Computed values

Within DFT-PBE, Al2Sc2Li3B2 (P-6m2) is found to have a heat of formation of -0.3 eV atom⁻¹. Ba4Cu3ZrO9 (Pm-3n) was studied in DFT-r2SCAN, where its largest atom-resolved magnetic moment equals 0.48 Bohr magnetons, its μ_0M equals 0.00 T and its energy change from FM to the most stable non-FM ordering equals -70 meV per magnetic atom. half-Heusler IrZrSb was studied in r2SCAN+rVV10, where its average volume per atom equals 21 Å³ per atom. Within r2SCAN+rVV10, PdPtSe2 (Pmna) is found to have a magnetic moment per atom of 0.0 μB per atom.